Computed values

Ba1 Nb7 O9 (#123), Ga dopant on a Nb site (Ga_Nb) (site 3 of 3), 1 in 14
functional: BEEF-vdW
DOS within ~0.4 eV of EF: 0.270 states/eV per atom

Al1 Mg5 Sc6 (#65), Zn dopant on a Mg site (Zn_Mg) (next to 6 Mg and 8 Sc), 1 in 15
functional: r2SCAN
DOS within ~0.4 eV of EF: 0.870 states/eV per atom

S5 Sn4 (#87), neutral interstitial H (H_i), 36-atom cell
functional: PBEsol
DOS within ~0.4 eV of EF: 0.363 states/eV per atom

Al7 Ni1 Ti4 (#71)
functional: HSE06
DOS within ~0.4 eV of EF: 0.362 states/eV per atom

La2AuSb4 (P-4m2), neutral Au vacancy, 28-atom cell
functional: MS0
DOS within ~0.4 eV of EF: 0.435 states/eV per atom

LaScAl4 (F-43m), Zr substituting for Sc, 1 in 4
functional: HSE06
DOS within ~0.4 eV of EF: 0.423 states/eV per atom

Y8SbAs3Te4 (R-3m)
functional: LDA
DOS within ~0.4 eV of EF: 0.379 states/eV per atom

Co2 Y1 Zr1 (#123)
functional: r2SCAN+rVV10
DOS within ~0.4 eV of EF: 0.469 states/eV per atom
near-EF spin polarization: 36.55 %
largest atomic spin magnetic moment: 1.323 μ_B

Ge3 Sn2 (#8), neutral interstitial O (O_i), 30-atom cell
functional: HSE06
DOS within ~0.4 eV of EF: 0.037 states/eV per atom

Mo1 Nb1 Se3 Te1 (#164), As dopant on a Se site (As_Se) (site 3 of 3), 1 in 18
functional: SOGGA11
DOS within ~0.4 eV of EF: 0.557 states/eV per atom

Mo4 Ta1 Ti1 (#65), neutral Mo vacancy (V_Mo) (site 2 of 2), 36-atom cell
functional: r2SCAN
DOS within ~0.4 eV of EF: 0.698 states/eV per atom

Cu1 La1 Ni4 (#216), Cd dopant on a Cu site (Cd_Cu), 1 in 4
functional: LDA
DOS within ~0.4 eV of EF: 1.008 states/eV per atom

Al3 Co1 Cu1 Ni1 (#99), Fe dopant on a Ni site (Fe_Ni), 1 in 4
functional: HSE12
DOS within ~0.4 eV of EF: 0.212 states/eV per atom
near-EF spin polarization: -17.33 %
M_tot per cell: 6.584 μ_B
largest atomic spin magnetic moment: 1.901 μ_B

Ca1 N8 Sr3 Zr4 (#12)
functional: r2SCAN
DOS within ~0.4 eV of EF: 0.156 states/eV per atom

Ge3 La2 Pd4 Si1 (#115), In dopant on a Pd site (In_Pd) (site 1 of 3), 1 in 16
functional: HISS
DOS within ~0.4 eV of EF: 0.335 states/eV per atom

B1 Ru3 Ta1 (#221), Nb dopant on a Ta site (Nb_Ta), 1 in 8
functional: LDA
DOS within ~0.4 eV of EF: 0.321 states/eV per atom

Fe3 V1 Zr2 (#166), Ta dopant on a Zr site (Ta_Zr), 1 in 8
functional: LDA
DOS within ~0.4 eV of EF: 1.222 states/eV per atom
near-EF spin polarization: -10.25 %
M_tot per cell: 11.59 μ_B
largest atomic spin magnetic moment: 1.322 μ_B

Co1 Ga4 Ir2 (#166), Rh dopant on an Ir site (Rh_Ir), 1 in 8
functional: GAM
DOS within ~0.4 eV of EF: 0.574 states/eV per atom

Mo2RhCo (Pmmm)
functional: GAM
DOS within ~0.4 eV of EF: 0.859 states/eV per atom

Cr2 Mo1 N4 W1 (#156)
functional: PBEsol
DOS within ~0.4 eV of EF: 0.598 states/eV per atom
arithmetic mean of the Voigt and Reuss shear moduli: 234.7 GPa
Young's modulus (Voigt–Reuss–Hill average): 582.6 GPa
c11: 655.2 GPa
c12: 202.0 GPa
c13: 216.1 GPa

La7 Pt4 Ru1 (#8), neutral Pt-on-La antisite defect (Pt_La) (site 6 of 7), 36-atom cell
functional: r2SCAN
DOS within ~0.4 eV of EF: 0.671 states/eV per atom

Ti2Ru5Al3 (P-1)
functional: PBEsol
DOS within ~0.4 eV of EF: 0.620 states/eV per atom

Cs5 Hg19 (#87), Au dopant on a Hg site (Au_Hg) (4-fold site), 1 in 19
functional: LDA
DOS within ~0.4 eV of EF: 0.367 states/eV per atom

Al1 Ba1 Cu1 Zn1 (#160), neutral Zn-on-Cu antisite defect (Zn_Cu), 32-atom cell
functional: HSE06
DOS within ~0.4 eV of EF: 0.453 states/eV per atom